MgTi2O4 (I4_1/a) by r2SCAN+U -> largest atomic moment 0.66 μB, magnetisation 0.00 T, lead of parallel spins over the best other order -10 meV per magnetic atom
Sr3Cu4Tc2O5S4 (C2/m), element: Cu, temperature: 600, vacancies: 0 by PET-OMat corrected by r2SCAN, by classical dynamics -> log tracer diffusion coefficient of Cu (or its upper limit) at 600 K in the perfect crystal -5.41 log₁₀ of cm²/s, log10 of Cu's ionic conductivity (or its upper limit) at 600 K in the perfect crystal, in dynamics under a potential corrected by DFT -0.47 S/cm, activation energy of Cu's diffusion in the perfect crystal, in dynamics under a potential corrected by DFT 0.25 eV
Ni24Ru3OsZn4 (Pm-3m) by r²SCAN -> shear modulus 95 GPa, Young's modulus 247 GPa
Zn2As2O7 (P2_1/c) by r²SCAN -> energy of formation -1.5 eV/atom
GaSBr (R3m) by HSE06+D3 -> computed least direct gap 2.65 eV, density 4.15 g/cm³
Ba6Mg23 (Fm-3m) by GGA-PBEsol -> volume 29 Å³/atom
WMo2Ni3Pd3 (Pmmm) by r²SCAN -> bulk modulus 252 GPa
ZnBeF4 (I4_1/amd) by r²SCAN -> bulk modulus 124 GPa
ilmenite CdSnO3 (R-3) by evGW0 -> computed band gap 3.3 eV; vs experiment: band gap 3.07 eV (ilmenite)
Na2NiAl10O17 (R-3m) by r²SCAN -> energy of formation -3.0 eV/atom
AgAuSc2O4 (P2/m), (001) facet by r2SCAN+rVV10 -> surface energy 1.0 J/m2
pyrochlore Gd2Ge2O7 by HSE -> largest atomic moment 6.82 μB, magnetisation 0.00 T, lead of parallel spins over the best other order -2 meV per magnetic atom